First-principles data

DFT-PBEsol predicts that CoCu2Cl4 in I-42m has a largest local spin magnetic moment μ_spin of 2.212 μB and a m_h* (harmonic average over directions) of 1.751 m₀.
DFT (LDA) gives LaCo2 in Fd-3m (no spin) (remark: doubtful: it includes the strain energy of another functional's geometry) an energy relative to the ferromagnetically initialized state of 0.01 meV per Co atom.
PBEsol+DMFT predicts that Ba2YFe3O8 in P4/mmm (-2.25% biaxial strain in the (100) plane) has a largest long-lived d-shell local moment in the paramagnetic state of 4.642 μB and a highest instantaneous on-site magnetic moment of the d electrons of 4.676 μB.
DFT-HSE06 gives Pd4Ti3 in I4/mmm a density of states within about 0.2 eV of the Fermi energy of 0.574 states/eV per atom.